First-principles data

Formula	Case	Method	Lower end of the Rh–Rh bond-length range [Å]	Length of the longest rhodium–rhodium bond [Å]	Rh–N(ads) bond length [Å]
clean Rh(111) surface	surface Rh atom (bonded to 9 Rh, and to N of the adsorbate; 0.1 Å above the adsorbate-free surface's top heavy atom) beside intact adsorbed HNMe2, adsorbed at a surface density of 1.01 × 10¹⁴ per cm²	r²SCAN+rVV10	2.69	2.74	2.15